Simulation summary

According to optB86b-vdW, C2H6N10O2 in #2 (+2% biaxial strain in the (001) plane, other dimensions held) (remark: doubtful) has an electron effective mass m* of 4.03 mₑ.
According to TASK, C8H6CrSe4 in #2 (remark: doubtful) has an electron effective mass m* of 1.87 mₑ.
According to DFT (r2SCAN), a 2D slab of InSiTe3 (-3% biaxial strain in its plane) has an electron effective mass m* of 0.35 mₑ.
According to DFT (r2SCAN), Li4Ba2SrCaP4 in #12 (-1.5% uniaxial strain along [100]) (remark: doubtful) has an electron effective mass m* of 0.49 mₑ.
At the r2SCAN+rVV10 level, PbS2O8 in #12 shows an electron effective mass m* of 1.05 mₑ.
According to DFT-PBEsol, Mg2PbZn2Te5 in #160 has an electron effective mass m* of 0.71 mₑ.
At the hybrid DFT (HSE06) level, ZnBeSeTe in #156 shows an electron effective mass m* of 0.19 mₑ.
At the PBEsol+D3 level, C2H8FN4O4P in #9 (-1.5% uniaxial strain along [001]) shows an electron effective mass m* of 3.59 mₑ.
At the DFT-PBEsol level, K3MgZn2P3O12 in #5 shows an electron effective mass m* of 0.53 mₑ.
According to hybrid DFT (HSE06), cubic ScPb2TaO6 in Fm-3m (at 6 GPa) has an electron effective mass m* of 0.27 mₑ.
At the rev-vdW-DF2 level, SiH8 in I-4m2 (at 1 GPa) (remark: doubtful) shows an electron effective mass m* of 0.75 mₑ.
At the GLLB-SC level, AsH4Br in P4/nmm shows an electron effective mass m* of 0.81 mₑ.
According to MS0, CdInGaGeN4 in #82 (-3% uniaxial strain along [100]) has an electron effective mass m* of 0.09 mₑ.
At the MS-B86bl level, CsTaCl6 in #216 (remark: doubtful) shows an electron effective mass m* of 3.68 mₑ.
According to DFT-PBEsol, HgMn2GeO6 in #146 (remark: doubtful: the gap is so narrow that the bands may be inverted) has an electron effective mass m* of 0.41 mₑ.
According to DFT-PBEsol, KAgPtF6 in P312 (remark: doubtful) has an electron effective mass m* of 5.13 mₑ.
At the r2SCAN+rVV10 level, C4Cl3CoO4Pb in #146 shows an electron effective mass m* of 2.13 mₑ.
According to rVV10, C2N4O4S3 in C2/c has an electron effective mass m* of 2.89 mₑ.
At the DFT (r2SCAN) level, B4 MgSe (-2.25% uniaxial strain along [11-20]) shows an electron effective mass m* of 0.22 mₑ.
At the DFT (LDA) level, GeH2Br2 in #15 shows an electron effective mass m* of 0.43 mₑ.
At the LAK level, In2GaAlP4 in #160 (-0.8% biaxial strain in the (0001) plane) shows an electron effective mass m* of 0.18 mₑ.
According to DFT (r2SCAN), wurtzite GaAs in P63mc (+1.5% biaxial strain in the (11-20) plane) has an electron effective mass m* of 0.04 mₑ. Experimentally, unstrained GaAs (phase not stated) has an electron mass of 0.067 m_e (isotropic).
According to DFT-PBEsol, Cs2TeCl4Br2 in #139 has an electron effective mass m* of 0.52 mₑ.
At the DFT (r2SCAN) level, Pb3Zn2S5 in #119 shows an electron effective mass m* of 1.02 mₑ.